| formula | space group | theory | result |
|---|---|---|---|
| AlSnP₁₄ | Pnma | r2SCAN | P 3p-band center vs. EF (occupied states) -5.41 eV |
| CsCeFeSe₃ | Cmcm | r²SCAN+rVV10 | Fe 3d-band center vs. EF (occupied states) -3.59 eV; selenium 4p occupation number per atom 4.8; Se 4p-band center vs. EF (occupied states) -2.96 eV |
| K₂Cu₂PuTe₄ | C2/m | r²SCAN+rVV10 | Pu 5f-band center vs. EF (occupied states) -1.34 eV; tellurium 5s occupation number per atom 1.7; Te 5s-band center vs. EF (occupied states) -10.89 eV; tellurium 5p occupation number per atom 4.7; Te 5p-band center vs. EF (occupied states) -2.44 eV |
| Na₂CaUTe₄ | P2/m | r²SCAN+rVV10 | Te 5p-band center vs. EF (occupied states) -2.28 eV |
| GeVS2 | P63/mmc | r2SCAN | S 3p-band center vs. EF (occupied states) -4.01 eV |
| Sc4CuC2Bi | P-6m2 | r2SCAN | Bi 6s-band center vs. EF (occupied states) -11.42 eV; bismuth 6p occupation number per atom 3.6; Bi 6p-band center vs. EF (occupied states) -3.20 eV |
| La₂YHfAs₄ | P2/m | r²SCAN+rVV10 | As 4s-band center vs. EF (occupied states) -10.83 eV; arsenic 4p occupation number per atom 3.8; As 4p-band center vs. EF (occupied states) -2.85 eV |
| LaAg2Bi2 | Cmcm | r²SCAN+rVV10 | Bi 6s-band center vs. EF (occupied states) -11.01 eV; bismuth 6p occupation number per atom 3.4; Bi 6p-band center vs. EF (occupied states) -2.57 eV |
| Tl₃MnSn₂Se₆ | C2/m | r²SCAN+rVV10 | Sn 5s-band center vs. EF (occupied states) -7.54 eV; tin 5p occupation number per atom 2.0; selenium 4p occupation number per atom 4.6; Se 4p-band center vs. EF (occupied states) -3.14 eV |
| Cr₄USe₈ | R-3m | r2SCAN | Se 4p-band center vs. EF (occupied states) -2.86 eV |
| HfTi3Sn2C2 | P3m1 | r2SCAN | Sn 5p-band center vs. EF (occupied states) -3.54 eV; carbon 2p occupation number per atom 3.4; C 2p-band center vs. EF (occupied states) -3.78 eV |
| HfVInC | P-6m2 | r2SCAN | In 5p-band center vs. EF (occupied states) -3.07 eV; carbon 2p occupation number per atom 3.3; C 2p-band center vs. EF (occupied states) -4.04 eV |
| Y₆Ge₂BiTe₃ | C2/m | r²SCAN+rVV10 | Te 5p-band center vs. EF (occupied states) -3.95 eV |
| Ba₂AgZrSe₅ | Cmc2₁ | r²SCAN+rVV10 | Se 4p-band center vs. EF (occupied states) -2.09 eV |
| CaGeAs | P4/nmm | r2SCAN | As 4p-band center vs. EF (occupied states) -2.28 eV |
| Hf4AlC2Sb | P-6m2 | r2SCAN | Sb 5s-band center vs. EF (occupied states) -10.24 eV; antimony 5p occupation number per atom 3.4; Sb 5p-band center vs. EF (occupied states) -3.96 eV |
| Y₂Cr₄Ga₃C₃ | C2/c | r2SCAN | Ga 4p-band center vs. EF (occupied states) -3.21 eV; carbon 2p occupation number per atom 3.2; C 2p-band center vs. EF (occupied states) -3.79 eV |
| La3GeC | Pmc21 | r2SCAN | Ge 4p-band center vs. EF (occupied states) -1.73 eV; carbon 2p occupation number per atom 3.1; C 2p-band center vs. EF (occupied states) -1.86 eV |
| La₆BiSb₂As₃ | C2/m | r²SCAN+rVV10 | Bi 6p-band center vs. EF (occupied states) -1.42 eV; antimony 5s occupation number per atom 1.5; Sb 5s-band center vs. EF (occupied states) -8.36 eV; antimony 5p occupation number per atom 3.8; Sb 5p-band center vs. EF (occupied states) -1.53 eV; arsenic 4s occupation number per atom 1.5 |
| PdInTe | F-43m | r2SCAN | Te 5s-band center vs. EF (occupied states) -11.84 eV; tellurium 5p occupation number per atom 4.1; Te 5p-band center vs. EF (occupied states) -3.79 eV |
| Yb2MnSe4 | Fd-3m | r²SCAN+rVV10 | Se 4p-band center vs. EF (occupied states) -2.02 eV |
| La₅BiTe₅ | C2/m | r²SCAN+rVV10 | Bi 6p-band center vs. EF (occupied states) -2.42 eV; tellurium 5s occupation number per atom 1.6; Te 5s-band center vs. EF (occupied states) -11.67 eV; tellurium 5p occupation number per atom 4.5; Te 5p-band center vs. EF (occupied states) -3.34 eV |
| Cu₂GeSe₃ | P31m | r2SCAN | Se 4p-band center vs. EF (occupied states) -4.18 eV |
| EuPd₂P₂ | I4/mmm | r2SCAN | P 3p-band center vs. EF (occupied states) -4.59 eV |